Calculations on the Sc–N complex (Sc_Ga–N_i) in wurtzite gallium(III) nitride [P63mc] (charge +2, spin 1/2, about Cs symmetry, nucleus: Ga with 4 N at 1.92 to 1.97 Å, 4.68 Å from the atom with the most spin, mean of 2 alike) with PBEsol on HSE06 geometries (remark: the isotropic part lacks core polarization) yield an isotropic ⁶⁹Ga hyperfine coupling a of 6.22 MHz and an axial ⁶⁹Ga hyperfine coupling b (A∥ = a + 2b) of 1.10 MHz.